DFT results

unsupported (101) nanosheet comprising 6 cationic layers of t-ZrO2 (P42/nmc), indexed on a 3.6 × 3.6 × 5.2 Å cell, bare, doped with 1 Ta for Zr and 1 N for O per 45 Å² cell, dopants in the middle layers by r2SCAN+rVV10 (remark: not checked against measurements) => shortest distance from Ta to N 1.90 Å, mean change in the bond vectors far from the dopants 0.05 Å